When amorphous NbN with one added Sn atom (relaxed from the largest voids, mean over sites) is calculated with r²SCAN (remark: not checked against measurements; a learned potential made the glass; an estimate, as the glass settled further at some sites; the glass settled further at some sites), the heat of solution relative to bulk Sn is 2.04 eV.

When the point defect Re_Al in trigonal Al3Ni2 (space group P-3m1) (the lowest of the inequivalent sites, rich limits set by the pure elements or spontaneous vacancies, ignoring other compounds) is calculated with r²SCAN (remark: not checked against measurements), the solution energy of Re under Ni-rich conditions, relative to bulk Re is 1.54 eV and the solution energy of Re under Al-rich conditions, relative to bulk Re is 2.61 eV.

We ran r2SCAN+rVV10 on rescaled r2SCAN geometries on B at a vacancy trap on the Ni sublattice of orthorhombic Ni2Si (dinickel silicide) (space group Pnma) (the lowest of the inequivalent Ni sites, B next to 8 Ni, one Si atom moved from its own site to a site of Ni, including the vacancy's formation, B taken from B2H6 with release of H2, removed Ni referred to the pure element) (remark: not checked against measurements) and found that its dissolution energy neglecting zero-point vibrations is 2.62 eV and its heat of solution with the ZPE correction calculated in r2SCAN is 2.25 eV.

We ran rev-vdW-DF2 on r2SCAN+rVV10 geometries on one H2 molecule in glassy In2O3 (at one cell's lowest site, centred 2.06 Å from the nearest atom of the undisturbed glass, closest contact H to O 1.80 Å) (remark: not checked against measurements; a learned potential made the glass; for the intact gas, which may also react with the glass) and found that its solution energy E_sol (gas-phase reference, negative = bound) is 0.08 eV.